First-principles data

Crystal & System & Theory & Remark & Impurity segregation energy with respect to the substitutional position in bulk Ru (negative = attractive) [eV] \\
\hline
Cu at the (21-31) twin boundary in hcp Ru & substituting for Ru 3.5 Å from the boundary plane, one solute atom per 0.93 nm² & r2SCAN & this method missed its lab check & -0.37 \\